r2SCAN meta-GGA run on intermetallic ScVPt₂Sn₂(001) (space group Pmn2₁), Pt-terminated, with ScVSn₂ beneath finished: averaged surface energy E_surf = 1.65 J/m^2, mean direction-averaged surface stress (tensile positive) = 0.9 N/m
r2SCAN+rVV10 run on Sr3Ni (space group Cmcm) finished: Sr–Ni nearest-neighbor distance = 2.99 Å